Simulation summary

mBJ gives Rb₂MoOCl₅ in I4mm, tetragonal (under biaxial strain of +2% in the (110) plane, other dimensions fixed) a net magnetic moment μ of 0.11 μB per atom.

PET-OMat-S (machine-learned potential) predicts that CaSn₂Se₃ in Immm, orthorhombic (remark: without LO-TO splitting) has a highest Γ-point phonon frequency of 175 cm^-1.

MS2 gives Mg₂Cu₃Ge in P6₃/mmc, hexagonal a mean atomic volume of 14.3 Å³/atom.

r2SCAN gives ordered Ba₀.₅Ca₀.₅Mg₂Bi₂ in Cmme, orthorhombic a mean atomic volume of 31.1 Å³/atom.

LDA gives TaAu5 in P4/mmm (-1.5% uniaxial strain along [100]) a DOS within ~0.2 eV of E_F of 0.473 states/eV per atom, a ΔE vs. the undeformed cell of 1.791 meV/atom and a σ (uniaxial, tension positive) of -2.365 GPa.

PET-OMAD-S (machine-learned potential) gives NaBiS₂ in R3m, rhombohedral (R3m ordering, 55% unlike pairs) an energy difference ΔE with respect to the R3m arrangement having 40% dissimilar-atom pairs of 24.05 meV/atom.

WC predicts that Ni3Sb in Pm-3m has a B_0 of 189 GPa.

r2SCAN predicts that PbTiAs₂O₈ in C2/m, monoclinic (under biaxial strain of +4.5% in the (010) plane, other dimensions fixed) has a calculated direct band gap of 2.861 eV.

r2SCAN gives Ta₃Nb₄ in I4/mmm, tetragonal a stiffness matrix element C33 of 266.9 GPa, a stiffness matrix element C44 of 40.40 GPa, a Poisson's ratio (Voigt–Reuss–Hill average) of 0.382, a polycrystalline longitudinal sound velocity of 4.569 km s⁻¹, an aggregate shear-wave velocity V_S of 1.996 km s⁻¹ and a Debye temperature from elastic wave velocities of 255.9 K.

WC gives LaYSbAs in R3m, rhombohedral a calculated band gap of 0.00 eV.

r²SCAN+D3(BJ) predicts that TiNb₃S₄Se₄ in P3m1, trigonal (P = 1.5 GPa) (remark: doubtful) has a net magnetic moment μ of 0.21 μB per atom.

r²SCAN+D3(BJ) predicts that In₄Ga₂Te₃Se₃ in P3m1, trigonal (-2.4% (0001) biaxial strain) has a ΔE vs. the undeformed cell of 10.08 meV/atom and an average in-plane stress (tensile positive) of -2.231 GPa.